{"compound": "Ca2NH(11-20)", "space_group": "R-3m", "system": "d_slab = 7.1 Å", "method": "DFT (r2SCAN)", "CBM depth below vacuum [eV]": 1.35}
{"compound": "CuGeO3", "system": "neutral missing Cu atom in a sheet, supercell of 30 atoms", "method": "HSE12", "remark": "not the ground state", "CBM depth below vacuum [eV]": 6.75}
{"compound": "ordered Mg0.5Cd0.5S0.5Se0.5(100)", "space_group": "Pmn21", "system": "d_slab = 10.4 Å", "method": "sX-LDA", "CBM depth below vacuum [eV]": 3.98}
{"compound": "CdZn2S3(11-20)", "space_group": "R3m", "system": "d_slab = 7.8 Å", "method": "DFT (r2SCAN)", "CBM depth below vacuum [eV]": 3.68}
{"compound": "VPt3S4Se4", "space_group": "Pm", "system": "2D sheet, layer number N = 1", "method": "DFT (r2SCAN)", "remark": "doubtful", "CBM depth below vacuum [eV]": 5.24}
{"compound": "Pb7S2Se2Te3(100)", "space_group": "P-1", "system": "d_slab = 8.9 Å", "method": "r2SCAN+rVV10", "CBM depth below vacuum [eV]": 4.09}
{"compound": "Ba2SrS3(10-10)", "space_group": "P-3m1", "system": "d_slab = 3.8 Å", "method": "SCAN", "CBM depth below vacuum [eV]": 1.73}
{"compound": "MgBeSe2", "space_group": "P3m1", "system": "(11-20) surface, 11.6 Å film", "method": "DFT (r2SCAN)", "CBM depth below vacuum [eV]": 2.44}
{"compound": "InGaS3", "space_group": "Cmc21", "system": "2D sheet, number of layers: 2", "method": "r2SCAN+D3(BJ)", "CBM depth below vacuum [eV]": 4.54}
{"compound": "Rb2ZrCl2I4(001)", "space_group": "C2/m", "system": "d_slab = 12.8 Å", "method": "sX-LDA", "CBM depth below vacuum [eV]": 3.67}
{"compound": "Ba2UCuO6", "space_group": "I4/m", "system": "(100) surface, 5.7 Å film", "method": "HISS", "CBM depth below vacuum [eV]": 2.36}
{"compound": "ordered Ga0.6Al0.4P(100)", "space_group": "C2", "system": "d_slab = 8.6 Å", "method": "r2SCAN+D3(BJ)", "CBM depth below vacuum [eV]": 3.54}
{"compound": "Sr2AuBi", "system": "(110)-cut slab, roughly 8 Å in thickness, outermost Bi sites occupied by Sb", "method": "HSE12s+SOC", "CBM depth below vacuum [eV]": 2.95}
{"compound": "Cs2OsO2F4(010)", "space_group": "C2/m", "system": "d_slab = 12.6 Å", "method": "vdW-DF-cx", "CBM depth below vacuum [eV]": 3.58}
{"compound": "ordered Mg0.25Zn0.75Se0.75Te0.25(11-20)", "space_group": "R3m", "system": "d_slab = 6.2 Å", "method": "hybrid DFT (HSE06)", "remark": "doubtful: the k-points may have missed a band edge, or a crossing of bands", "CBM depth below vacuum [eV]": 3.23}
{"compound": "Cs2NpBr6", "space_group": "Fm-3m", "system": "(111) surface, 19.0 Å film", "method": "DFT (PBEsol)", "remark": "doubtful: the run may have ended in a false, metastable or unconverged electronic or spin state", "CBM depth below vacuum [eV]": 4.73}